{"formula": "W2Mo2Se3Te5", "sg": "P3m1, trigonal", "xc": "optB88-vdW", "remark": "doubtful: it includes the strain energy of another functional's geometry", "formation energy [eV/atom]": -0.24}
{"formula": "ZrMoGeSi3", "sg": "Amm2, orthorhombic", "xc": "PET-MAD-S 1.6 (machine-learned potential)", "formation energy [eV/atom]": -0.26}